DFT results

* 4H-SiC (P63mc), F on C's site next to vanadium (V, which isn't a vacancy) on Si's site, 4H polytype, charge +2, spin 1, on the hexagonal site of C and the quasi-cubic site of Si, about C1 symmetry, nucleus: C with 3 Si at 1.85 to 1.86 Å and 1 V at 1.99 Å, 1.99 Å from the atom with the most spin: DFT-HSE06 isotropic ¹³C hyperfine coupling constant -14.7 MHz, axial component b of the carbon-13 hyperfine tensor (A∥ = a + 2b) 0.18 MHz, site spin magnetisation (Voronoi-cell integration) -0.018 electrons, s contribution to the site's PAW-sphere spin magnetisation -0.005 electrons, atomic p spin population ρp (PAW sphere) -0.027 electrons